Task: estimate the result of a mean-field microkinetic model on optB88-vdW//rev-vdW-DF2 (worse than guessing on published processes) for thermal atomic layer deposition of Rh on Rh(111) using [RhCl(CO)₂]2 and O₂ (doses: 10 Pa for 2 s then 100 Pa for 10 s, with 5 s purges) (remark: this model missed its lab check; the model has no sink for the precursor's carbon, so any that stays limits growth; unlimited, CVD-like growth from an endless supply of gas).
Answer: net Rh atom uptake per ALD cycle at 400 °C 170 atoms/nm²